* vacant As site close to the coherent, pseudomorphic In₀.₅Ga₀.₅P/GaAs(001) interface, 2.1 Å into the GaAs from interface 1, at a site bonded to 4 Ga: TASK (remark: one site in one model; the defect moves or rebonds away from this site; not converged with the cell's size; the same calculation in HSE06 missed its lab check) Fermi level position above the GaAs VBM where the stable charge state changes between -1 and -3 0.88 eV
* chlorinated monoclinic HfO₂(1̄11) with 2.3 terminal Cl per nm² and 6.9 bridging Cl per nm², recoil ejection of O from the surface, kick 25° from the outward normal at a random open azimuth to the O atom, which has 3 O-Hf bonds to the surface and lies 2.20 Å below the highest atom, 1.31 nm² cell at 0 K: RPBE on r2SCAN geometries (remark: not checked against measurements) rigid dissociation energy for loss of neutral O (no atoms relaxed) 8.32 eV
* second transition state of Si-N bond rupture in the wet etching of SiCN by aqueous HF₂⁻ (cluster model SiF₃-NHCH₃), 3 further explicit waters, etchant at 1 mol/L, associative path; at this point: 2 H transfers: ωB97M-V/SMD//B3LYP-D4 Si–N(leaving group) Wiberg bond index 0.64, net atomic charge of the silicon centre from intrinsic atomic orbitals 2.03 e, q_IAO(leaving N) -0.77 e
* cubic Sc₂O₃, Zr_Sc, on the Sc site with 6 O neighbours at a mean 2.12 Å, net spin 0 μB at charge +1 and 1 μB at charge 0: DD-r2SCAN (remark: one charge is never the lowest (negative U); from an extrapolated curve; such values missed their lab check) ΔE_rel at q = 0, initial geometry q = +1 1.19 eV, Huang–Rhys S of the final charge state 0 after a vertical transition at the geometry of charge state +1 26